DFT results

DFT-r2SCAN predicts that chlorine trapped by the nitrogen vacancy in hexagonal vanadium nitride (P-6m2, #187) (remark: not checked against measurements; the lowest interstitial has a host atom off its site, which may take a high barrier to reach; in the undisturbed crystal it would dissolve less, bind to vacancies much more strongly and perhaps move faster; the small cell strains the interstitial, raising its energy) has a log₁₀ cv for 50% Cl trapping at 100 °C (cv in vacancies per host atom) of -110.7, a log₁₀ cv for 50% Cl trapping at 400 °C (cv in vacancies per host atom) of -61.1 and a log₁₀ cv for 50% Cl trapping at 800 °C (cv in vacancies per host atom) of -38.1.